Computed values

Calculations on w-AlN:Sc with Sc at 50% of cation sites ((0001) film at +1% biaxial strain, one quasi-random Al24Sc24N48 cell, lowest unconstrained path found for polarization reversal in 48 formula units) with HSE06 on r²SCAN+rVV10 geometries (remark: not checked against measurements) yield a polarization switching barrier of 24.8 meV per formula unit.
With RPBE//r²SCAN+rVV10, we obtain for the reaction H2 → H* + H* on bare Co(0001) (0.84 nm² cell) (remark: not checked against measurements) a reaction energy with the products still adsorbed, referenced to the separated reactants of -0.71 eV.
With PBEsol on HSE06 geometries, we obtain for substitutional Pt on the Ga site in monoclinic IGZO (InGaZnO₄) in P2/m (Ga and Zn ordered in rows, charge +2, spin 1/2, about C1 symmetry, nucleus: In with 6 O at 2.13 to 2.25 Å, 3.68 Å from the atom with the most spin) (remark: the sign means little, as η is near 1) a NQCC of ¹¹⁵In of 150 MHz.
With RPBE, we obtain for P substituting for Ir at the metastable form of the coincidence interface of IrAl(110) with O-terminated α-quartz SiO2(0001) (one solute atom per 1.27 nm², matched at 10:6 surface cells, rotated by 0°, SiO2 strained by 1.4% and -0.6%) (remark: not checked against measurements; an idealized interface, with no sites tried inside the SiO2; the partner has distorted; the clean interface may be only metastable) an E_seg at the most stable segregation site, relative to a substitutional site in bulk IrAl (negative if bound) of -4.88 eV.
With optB88-vdW//rev-vdW-DF2, we obtain for SiCl₂N(CH₃)₂* → N(CH₃)₂* + SiCl₂* over the Si-terminated (011) facet of PtSi (b < a < c) (remark: not checked against measurements) a reaction energy relative to isolated adsorbed species, without coadsorbate interactions of 0.08 eV.
Calculations on HBr adsorbed on silicon (100)-(2×1) terminated with one F per dimer atom (coverage 0.85 per nm², intact) with r²SCAN+rVV10 yield a net Bader charge of the adsorbate of 0.05 e and a VL shift upon adsorption of -0.23 eV.
Calculations on Heusler CuAuZn₂ in Fm3̄m (r2SCAN structure) with HSE (remark: the lattice has imaginary phonons at 295 K in one or more functionals) yield an average carrier speed at the Fermi level of 16.4 ×10⁵ m/s.
Calculations on the C₂H₂/NiSi(111) adsorption system (Ni/Si-terminated, precovered with 13.0 Si atoms nm⁻²) (1.16 nm² cell) with RPBE//rev-vdW-DF2 (remark: the same calculation in rev-vdW-DF2 missed its lab check on clean surfaces) yield an adsorption energy E_ads (negative = bound) of -1.74 eV and a coverage-induced change in adsorption energy from the clean surface (positive if weaker) of 0.50 eV.
Calculations on the reaction RuO3(OH)* + H2 → RuHO3* + H2O on Cu2O(100) with 5.6 bridging OH per nm² (a model of copper's native oxide), carrying the product of O-H* + RuO4 → O-RuO3(OH)* (1.43 nm² cell, gas at 10 Pa) with transition-state theory on rev-vdW-DF2//r²SCAN+rVV10 (remark: not checked against measurements; a higher saddle may lie on the way; a lower path may exist; a spin crossing wasn't calculated; its electronic state is in doubt; the precursor's own reaction is doubtful; with estimated vibrations) yield a log10 k_fwd (k_fwd in s⁻¹, adsorbed reactant) at 250 °C of -1.2.
Calculations on the reaction CH* → C* + H* on Ru(10-11) with harmonic transition-state theory on optB88-vdW//rev-vdW-DF2 (remark: the same calculation in rev-vdW-DF2 missed its lab check on barriers) yield a log10 of the forward rate coefficient in s⁻¹ at 200 °C of 4.0, a log10 of the forward rate coefficient in s⁻¹ at 300 °C of 5.7, a log10 of the forward rate coefficient in s⁻¹ at 400 °C of 6.8 and a log10 of the reverse rate coefficient in s⁻¹ per surface site at 300 °C, for unit coverages of the reacting species of 4.6.
With r²SCAN, we obtain for β-Ga₂O₃:Al (C2/m, [Al] = 9.5×10²⁰ cm⁻³, on 2.5% of Ga sites) (periodic array of neutral dopants, site beside 6 O, at the undoped r2SCAN lattice, site symmetry m) (remark: not checked against measurements; another form is close in energy, and other methods may prefer it) an average distance from Al to its nearest neighbors of 1.933 Å, a minimum nearest-neighbor bond length d_min of Al of 1.879 Å, a max. Al NN distance of 2.001 Å, an Al off-centering distance of 0.03 Å, an average nearest-neighbor distance of the replaced atom in the undoped crystal of 1.998 Å and an average linear lattice expansion if the cell were free to relax of -0.115 %.
With r²SCAN+rVV10, we obtain for an unsupported 8-cation-layer Hf₀.₅Zr₀.₅O₂ (001) slab cleaved from the monoclinic P21/c phase (Hf and Zr in alternate planes, bare) (remark: not checked against measurements) a surface energy γ (mean of both faces) of 1.93 J/m2, a relative energy with the bulk monoclinic (P21/c) phase set to zero of 401.3 meV per cation, an energy of the parent bulk crystal relative to the bulk monoclinic (P21/c) phase of 0.4 meV per cation and a vacuum-level difference ΔE_vac between the two sides (absolute value) of 0.17 eV.
With scalar-relativistic r²SCAN, we obtain for an isolated pair of neutral C and Hf atoms (lowest electronic state found) a highest occupied one-electron energy level at an internuclear separation of 0.5 Å of -2.83 eV, a highest occupied one-electron energy level at an internuclear separation of 0.6 Å of -2.31 eV, a highest occupied one-electron energy level at an internuclear separation of 0.7 Å of -3.35 eV, a highest occupied one-electron energy level at an internuclear separation of 0.8 Å of -3.53 eV, a highest occupied one-electron energy level at an internuclear separation of 0.9 Å of -3.47 eV and a highest occupied one-electron energy level at an internuclear separation of 1 Å of -3.51 eV.
With RPBE//rev-vdW-DF2, we obtain for the reaction Ta((CH3)3CN)(N(CH3)2)(NH2)* → Ta((CH3)3CN)(N(CH3)2)(NH)* + H* on N-terminated ε-TaN(10-11) (remark: this method puts whole depositions too far uphill) a reaction energy relative to isolated adsorbed species, without coadsorbate interactions of -1.17 eV.
Calculations on gaseous Pd(guan)2 (guan: N,N'-diisopropyl-2-dimethylamidoguanidinato) with PBE0-D3(BJ) yield a closest Pd-N separation between the central atom and its ligands of 2.050 Å, a max. Pd-N bond length (central atom to ligand) of 2.069 Å, an IAO partial charge of the central Pd atom of 0.67 e and a net atomic charge of the central palladium atom by Bader partitioning of 0.72 e.
Calculations on the band of the antisymmetric N-H stretch of weakly hydrogen-bonded NH2 bonded to Al and Hf (one mode per cell) at the reacting site after the step N-H* + Hf(NEtMe)4 → N-Hf(NEtMe)3* + HNEtMe on AlN(101̄0) surface with each top-layer Al capped by one NH₂ and each top-layer N by one H (0.9 nm² cell) with r²SCAN+rVV10 (remark: noisy force constants; the product may have lower forms) yield a longitudinal interatomic force constant (Cartesian IFC) of the bond of 37.9 eV/Å².
Calculations on a ferroelectric Pca2_1 Hf₀.₅Zr₀.₅O₂(001) film sandwiched between B-terminated TiB₂(0001) electrodes under short-circuit conditions (8 cation planes thick, ordered alloy, AlB2-type TiB2 strained to fit the film, abrupt single-domain model, polarization counted from cubic fluorite) with PBEsol with a finer k-mesh on r²SCAN+rVV10 geometries (remark: the same calculation in r2SCAN+rVV10 missed its lab check; includes any change in the interface's bonding) yield an electron barrier with polarization pointing away from the electrode minus that with it pointing toward the electrode of -0.60 eV.
Calculations on I atom transfer from adsorbed SiF₂I₂ to the Si-terminated NiSi₂(111) surface, leaving SiF₂I* with harmonic transition-state theory on RPBE//rev-vdW-DF2 yield a log10 of the reverse rate coefficient in s⁻¹ per surface site at 300 °C, for unit coverages of the reacting species of -0.1 and a log10 of the probability of reaction per surface impingement from the gas at 300 °C of -11.2.
With r²SCAN ΔSCF on HSE06 geometries, we obtain for a Ga atom (bonded to 3 O at 1.80 to 1.83 Å and 1 N at 1.98 Å; 1.2 Å into the amorphous SiO2 from the interface at the N face (000-1) of Al0.25Ga0.75N) in a stack of SiO₂/Al₀.₂₅Ga₀.₇₅N stack with interfaces on the polar Al₀.₂₅Ga₀.₇₅N faces (remark: atoms' shifts narrowly missed their lab check; one small model of the interface; includes this model's interface dipole) a Ga 2p XPS peak shift toward higher binding energy from the average position inside the Al₀.₂₅Ga₀.₇₅N of 0.25 eV.
Calculations on the second transition state in the aqueous cleavage of the Si-N bond of Si(NH2)2F-NHSiH3 (a cluster model of silicon nitride) by water (1 further explicit water, in pure water, associative path; at this point: H transfer) with B3LYP-D4/C-PCM yield a Si(central)–N(leaving) bond length of 1.924 Å and a magnitude of the imaginary wavenumber of 359 1/cm.
Calculations on an Al atom (bonded to 4 O at 1.68 to 1.89 Å; 1.9 Å from the defect's centre; 0.9 Å into the amorphous Al2O3 from the interface) at an O vacancy (charge +2; 1.2 Å into the amorphous Al2O3 from the interface) in a stack of amorphous Al2O3 on amorphous SiO2 with PBEsol ΔSCF on HSE06 geometries (remark: atoms' shifts narrowly missed their lab check; one small model of the interface; includes a wider rearrangement of the stack; the frozen core made Al's shifts 12% off in test molecules) yield an Al 2p binding energy shift relative to the average inside the defect-free amorphous Al₂O₃ of 2.11 eV, an initial-state contribution to the Al 2p core-level shift relative to the mean line position inside defect-free amorphous Al₂O₃ of 2.00 eV and a ΔBE(Al 2p), final-state component, w.r.t. avg. BE inside defect-free a-Al₂O₃ of 0.11 eV.
With PBE0-D4//rev-vdW-DF2, we obtain for gaseous Sn(Me)3(OH) in the saturated vapor over solid Sn(Me)3(OH) (chain structure, space group P21, an ordered model of a disordered crystal) (remark: the same calculation in rev-vdW-DF2 missed its lab check on differences between like compounds; melting and decomposition are ignored; this method overstates metal-organics' vapor pressures, on average over tenfold) a mole fraction at T(P_vap = 1 Torr) of 1.
Calculations on [Sn(C₂H₃N₃)(H₂O)₃]²⁺(aq) (distorted seesaw, singlet, ligand bound by 1 ring N, protonated at ring N; ligand, in any protonation state: 1,2,4-triazole) with B3LYP-D4/C-PCM with no outer waters yield a Sn–N(ring) bond length of 2.292 Å, a shortest Sn–O(water) distance of 2.310 Å and a length of the longest tin–water bond of 2.464 Å.
With GGA-PBEsol, we obtain for wurtzite AlN with Si on 6.25% of the cation sites and compensating vacancies on 2.08% of the cation sites ((0001) film at -2% biaxial strain, one quasi-random Al44Si3N48 cell) (remark: not checked against measurements) a static k value perpendicular to the c-axis at fixed strain of 8.18 and a static relative permittivity ε_r along c at constant strain of 9.60.